Simulation summary

Pt2Ir (P-3m1) by r²SCAN => D(E) averaged from about 0.2 eV below to about 0.2 eV above E_F 1.428 states/eV per atom, mean Fermi speed 4.098 10⁵ m/s
VTi3C2N2 (C2/m), (010) slab, 6.0 Å film by HSE06 (remark: doubtful: the average over energy may be far from the value at the Fermi level itself, and can even change the other way) => D(E) averaged from about 0.2 eV below to about 0.2 eV above E_F 0.359 states/eV per atom
Ta2NbW5 (I4/mmm) by r²SCAN => D(E) averaged from about 0.2 eV below to about 0.2 eV above E_F 0.431 states/eV per atom
NbRhPt3 (Cmcm), (001) surface, 7.7 Å film by optB86b-vdW => D(E) averaged from about 0.2 eV below to about 0.2 eV above E_F 0.842 states/eV per atom
Cu5Rh (C2/m), (010) slab, 7.3 Å film by LDA => D(E) averaged from about 0.2 eV below to about 0.2 eV above E_F 0.536 states/eV per atom
Ni5Pd2Co2 (C2/m), (100) slab, 15.4 Å film by r²SCAN => D(E) averaged from about 0.2 eV below to about 0.2 eV above E_F 0.909 states/eV per atom, spin polarisation of the electronic states near the Fermi level -71.96 %, maximum local spin moment 2.200 Bohr magnetons
IrO3 (R-3c), (11-20) slab, 4.8 Å film by HSE06 => D(E) averaged from about 0.2 eV below to about 0.2 eV above E_F 0.340 states/eV per atom
Pt2La3Ca (Pmc21), (110) slab, 8.6 Å film by SG4 => D(E) averaged from about 0.2 eV below to about 0.2 eV above E_F 1.030 states/eV per atom
Sc4BBr3Cl2 (C2/m) by HSE06 => D(E) averaged from about 0.2 eV below to about 0.2 eV above E_F 0.309 states/eV per atom
ZrCd (P4/nmm), (110) surface, 8.7 Å film by r²SCAN => D(E) averaged from about 0.2 eV below to about 0.2 eV above E_F 0.793 states/eV per atom
NbNi3 (P63/mmc), (0001) surface, 8.5 Å film by TASK => D(E) averaged from about 0.2 eV below to about 0.2 eV above E_F 0.640 states/eV per atom
NiPt2CoFe6 (P4mm), (110) slab, 7.7 Å film by r²SCAN => D(E) averaged from about 0.2 eV below to about 0.2 eV above E_F 0.623 states/eV per atom, spin polarisation of the electronic states near the Fermi level -56.53 %, maximum local spin moment 3.420 Bohr magnetons
Ti2HfN (Cmmm) by mBEEF => D(E) averaged from about 0.2 eV below to about 0.2 eV above E_F 0.406 states/eV per atom, mean Fermi speed 3.761 10⁵ m/s
Pd7Pt2 (P-62m), (10-10) slab, 6.6 Å film by HSE06 => D(E) averaged from about 0.2 eV below to about 0.2 eV above E_F 1.166 states/eV per atom
ZnIrLa (P-6m2) by r²SCAN => D(E) averaged from about 0.2 eV below to about 0.2 eV above E_F 0.449 states/eV per atom, mean Fermi speed 4.416 10⁵ m/s
Cu8Si (I4/mmm) by PBEsol => D(E) averaged from about 0.2 eV below to about 0.2 eV above E_F 0.291 states/eV per atom